Calculated properties

DFT (r2SCAN) predicts that BBaS3 (space group P1, No. 1) has a bulk modulus B of 27 GPa.
HSE03 predicts that BaSe2Te (space group P4mm, No. 99) has a Fermi-surface average of vF of 4.371 10⁵ m/s.
hybrid DFT (HSE06) predicts that Ba2GeMg4Si3Sr2 (space group I4mm, No. 107) has a cell volume per atom of 27 Å3/atom.
PBEsol+DMFT predicts that CN2Nb4 (space group I-4m2, No. 119) has a computed band gap Eg of 0.0 eV.
PET-OMat-S (machine-learned potential) predicts that ScTi2B6 (space group P6/mmm) has a formation enthalpy of -1.0 eV per atom.
DFT-PBEsol gives BeCdS4Zn2 (space group P3m1, No. 156) (remark: without LO-TO splitting) a maximum zone-center phonon frequency (no LO-TO splitting) of 584 cm⁻¹.
DFT (r2SCAN) gives BaMg3Se4 (space group P63/mmc, No. 194) a formation enthalpy of -1.6 eV per atom.
DFT (r2SCAN) gives AlVO4 (space group Fd-3m) (remark: without LO-TO splitting) a maximum zone-center phonon frequency (no LO-TO splitting) of 991 cm⁻¹.
hybrid DFT (HSE06) predicts that HfTiAu2 (space group P4mm) has a cell volume per atom of 18 Å3/atom.
hybrid DFT (HSE06) predicts that Al5As2Sb3 (space group I-4m2) (+2% biaxial strain in the (001) plane) has a computed band gap Eg of 1.3 eV.
DFT (r2SCAN) gives Li3TlI4 (space group Cmmm) an average electronic part of the relative permittivity of 4.228 and a polarization-averaged long-wavelength refractive index of 2.056.
DFT-PBEsol predicts that HfO8PbSr4 (space group P2/m, No. 10) has a cell volume per atom of 15 Å3/atom.
hybrid DFT (HSE06) predicts that kesterite copper cadmium germanium selenide (space group I-4, No. 82) has a formation enthalpy of -0.5 eV per atom.
GW (G₀W₀@r2SCAN) gives LiSbSr (space group P-6m2, No. 187) (on the lattice of SrLiBi) a computed band gap Eg of 1.1 eV.
DFT-PBEsol gives Hg2SeTe (space group I-42d, No. 122) (remark: doubtful: two programs disagree under PBEsol) a cell volume per atom of 32 Å3/atom.
DFT-PBEsol predicts that Ca3Cu2Mg2P4 (space group P-3m1, No. 164) has a formation enthalpy of -0.9 eV per atom.
PET-OMat-S (machine-learned potential) predicts that AsNiTa (space group P63/mmc, No. 194) has a cell volume per atom of 15 Å3/atom.
GFN1-xTB (tight binding) predicts that GeSi3 (space group R-3, No. 148) has a cell volume per atom of 21 Å3/atom.
DFT-PBEsol predicts that Zn3Cd2In2S8 (space group F222) has a cell volume per atom of 23 Å3/atom.
hybrid DFT (HSE06) gives CaAuZn2Si (space group I4mm) a formation enthalpy of -0.4 eV per atom.
r2SCAN+D3(BJ) gives I5K2Li3 (space group C2/m, No. 12) (+3.6% shear strain between [001] and [010]) an energy relative to the unstrained structure of 1.156 meV per atom and a shearing stress (τ) of 0.306 GPa.
DFT (r2SCAN) predicts that AsIn5N2P2 (space group R3m, No. 160) (+0.8% biaxial strain in the (0001) plane) (remark: without LO-TO splitting) has a maximum zone-center phonon frequency (no LO-TO splitting) of 524 cm⁻¹.
DFT-PBEsol gives CdHgSe2 (space group R3m, No. 160) (on the lattice of HgZnSe2) (remark: without LO-TO splitting) a maximum zone-center phonon frequency (no LO-TO splitting) of 222 cm⁻¹.
HLE17 predicts that NSYZn (space group R-3m, No. 166) has a computed band gap Eg of 1.4 eV.